Simulation summary

According to ωB97M(2)//PBE0-D3(BJ), the gas-phase reaction Ir2Cl6 → 2 IrCl3 (remark: not checked against measurements; an entropy counts only the lowest spin's states; a ground state's spin is unsure) has a dissociation enthalpy ΔH_diss at 298 K of 254.6 kJ mol⁻¹.